DFT results

With DFT-HSE06, we obtain for Cs2MoOCl5 in I4mm a volume of 32 Å³/atom.

With DFT (LDA), we obtain for ordered Ga0.25Al0.75P0.75Sb0.25 in R3m a volume of 22 Å³/atom.

Calculations on In5As3S3 in Pmm2 with SevenNet-l3i5 (machine-learned potential) yield a volume of 30 Å³/atom.

With DFT-HSE06, we obtain for ordered Hf0.5Ti1.5TaN3 in P-6m2 a volume of 10 Å³/atom.